DFT results

When Cu$_{3}$CaSiGe$_{3}$O$_{12}$ [No. 148] is calculated with PBEsol+SOC, the magnetization M is 0.1 Bohr magnetons per atom.

We ran r2SCAN on Y5Mo2O12 [C2/m] (+3% uniaxial strain along [100]) and found that its magnetization M is 0.1 Bohr magnetons per atom.